HSE06 (relaxed in HSE06) gives Cl_i defect in amorphous Ga-Zn oxide, cation ratio Ga:Zn = 2:1 (at a site where it rests at charge -1 as a chloride ion, with Cl bonded to Ga at 2.36 Å, Fermi level at the conduction band minimum, against ½Cl2) (remark: a learned potential made the glass; not checked against measurements; one site in one model) a formation energy (charge -1) of -1.71 eV. DFT (PBEsol) predicts that MoSi2 (space group I4/mmm) (C11b structure, under a constant hydrostatic pressure of 8 GPa, in tension along [100], other stresses relaxed, stress and strain counted from the hydrostatic state) (remark: not checked against measurements; in r2SCAN an instability sets in before the peak) has an ideal tensile strength (first peak of the true stress) of 40.1 GPa and an engineering tensile strain at the peak stress of 15 %. HSE06 (partly with r²SCAN force constants) + T-matrix and Boltzmann transport gives N-site C in beta-Si3N4 (N(2c) site on the threefold axis, neutral charge state, 1 unpaired electron, defect concentration 1 × 10²⁰ cm⁻³) (remark: the same calculation in r2SCAN missed its lab check; leaves out scattering by the defect's spin or reorientation; this method makes the pure crystal's conductivity far too high) a mean phonon-defect scattering rate from the force-constant change alone (2 THz) of 0.10 ns⁻¹, a mean phonon-defect scattering rate from the force-constant change alone (3 THz) of 1.1 ns⁻¹, a mean phonon-defect scattering rate from the force-constant change alone (4 THz) of 1.8 ns⁻¹, a mean phonon-defect scattering rate from the force-constant change alone (6 THz) of 24 ns⁻¹, a mean phonon-defect scattering rate from the force-constant change alone (8 THz) of 32 ns⁻¹ and a mean phonon-defect scattering rate from the force-constant change alone (12 THz) of 19 ns⁻¹. rev-vdW-DF2//r²SCAN+rVV10 gives CO2 adsorbed on Si(100)-(2×1), with one H on each dimer atom (coverage 0.85 per nm², intact) (remark: not checked against measurements; at best metastable, as a reacted form is lower in r2SCAN+rVV10) an adsorption energy (negative if bound) of -0.15 eV. optB88-vdW//rev-vdW-DF2 predicts that dissociation of adsorbed CH2CHCH into CHCHCH* and H* on Si-terminated CoSi2(111) (remark: not checked against measurements) has a reaction energy (each species adsorbed separately) of 0.13 eV. r²SCAN+rVV10 with PBEsol's Born charges and ε∞ predicts that a SrTiO3–LaScO3 perovskite superlattice with (111) orientation (2 and 2 cation planes in turn, stress-free, space group P1, pseudocubic axes a ≤ b ≤ c, single domain at 0 K and fixed strain) (remark: this method missed its lab check; the cell is polar, so this may be a frozen ferroelectric's response; omits the quantum motion that keeps real SrTiO3 non-polar) has a lowest principal static permittivity of 43.8, a middle principal static permittivity of 49.0 and a highest principal static permittivity of 52.0. r2SCAN meta-GGA gives the (30-35) twin boundary of TaN with the WC structure (remark: not checked against measurements; a lower structure may exist) a grain boundary energy of 2.2 J/m² and an excess volume per area of 0.37 Å. RPBE//rev-vdW-DF2 predicts that the reaction Cu(P(CH3)3)(acac)(g) + 3 Al(CH3)3(g) → CuAl2(s) + Al(acac)(CH3)2(g) + P(CH3)3(g) + 7/16 CH2CCHCCH(g) + 77/16 CH4(g) (acac: acetylacetonate) (remark: this method missed its lab check, putting depositions too far uphill) has an electronic reaction energy of -3.16 eV, a reaction free energy with each gas at 1 bar (200 °C) of -4.34 eV, a reaction free energy with each gas at 1 bar (300 °C) of -4.58 eV and a reaction free energy with each gas at 1 bar (400 °C) of -4.82 eV. ωB97X-D3(BJ) gives the abstraction WCl6(g) + CH3(g) → WCl5(g) + CH3Cl(g) a reaction entropy at 298 K and 1 bar of 30.0 J/(mol K) and a zero-point contribution to the reaction enthalpy of 17.7 kJ/mol. HSE06 on r²SCAN+rVV10 geometries gives wurtzite ZnO with 8.33% Ca on the cation sublattice ((0001) layer biaxially strained by -2%, one Zn44Ca4O48 quasirandom cell, no configurational averaging) (remark: this method missed its lab check) a calculated band gap (counting any defect levels) of 2.8 eV. r²SCAN on r²SCAN+rVV10 geometries gives a substrate-free ZrO2 film 3 cation layers thick, cut parallel to the (101) plane of the tetragonal P42/nmc crystal (Miller indices based on a 3.6 × 3.6 × 5.2 Å unit cell, relaxed in-plane lattice constants, areas taken before relaxation, unpassivated) (remark: not checked against measurements) an energy of the crystal that it was cut from relative to the bulk monoclinic (P21/c) phase of 79.8 meV per cation. r²SCAN+rVV10 gives iPrOH adsorbed on bare TiN(111), ending in Ti (undissociated, 1.08 molecules/nm²) (remark: the slab's magnetism is unchecked; the slab's magnetism is probably much exaggerated; at best metastable, as a reacted form is lower in r2SCAN+rVV10) a net Bader charge on the adsorbate of -0.18 e, a work function change on adsorption of -1.17 eV and a magnitude of the adsorbate's Hirshfeld spin moment of 0.13 μB. ωB97X-D3(BJ) gives the transition state of the gas-phase silylation Al(C2H5)3 + Si2H6 → Al(C2H5)2(SiH3) + SiH3CH2CH3 (singlet path) a Al-C distance (breaking bond) of 2.13 Å, a Al-C Mayer bond order (breaking bond) of 0.51, a Si-Si distance (breaking bond) of 2.61 Å, a Si-Si Mayer bond order (breaking bond) of 0.56, a Al-Si distance (forming bond) of 2.51 Å and a Al-Si Mayer bond order (forming bond) of 0.48. DFT (PBEsol) gives a 180° ferroelectric domain wall lying in the (21-30) plane of wurtzite GaN (IDB* wall with one kink per 2.5 unit cells, moving by kink propagation, +4% biaxial strain in the basal plane) (remark: not checked against measurements) a wall energy of 281 mJ/m², a barrier for the whole wall to move one step of 150.4 mJ/m² and a change in polarization across the wall of 240.2 μC/cm². HSE06 hybrid DFT predicts that isolated hafnium adatom on an unsupported 2H-MoS2 monolayer (remark: the same atoms are lower as another defect; such values missed their lab check) has a transition level above valence band (+2/+1) of 0.17 eV, a transition level below conduction band (+2/+1) of 2.05 eV, a transition level relative to the vacuum level (+2/+1) of -6.20 eV, a transition level above valence band (+1/0) of 1.14 eV, a transition level below conduction band (+1/0) of 1.09 eV and a transition level relative to the vacuum level (+1/0) of -5.24 eV. ωB97M-V/SMD//B3LYP-D4 gives the reaction of the F⁻ anion with Si(OH)3–OSi(OH)3 (model compound for SiO2) that cleaves the Si–O linkage in water (plus 6 explicit H2O, etchant conc. 1 M, proceeding associatively) (remark: this method missed its lab check) an electronic energy of the reactant complex relative to the separated reactants of -100.3 kJ/mol, an electronic energy of the first transition state relative to the separated reactants (Si-F forms) of -65.9 kJ/mol, an electronic energy of the intermediate relative to the separated reactants (adduct) of -73.1 kJ/mol, an electronic energy of the second transition state relative to the separated reactants (Si-O breaks) of -42.8 kJ/mol and an electronic energy of the product complex relative to the separated reactants of -66.2 kJ/mol.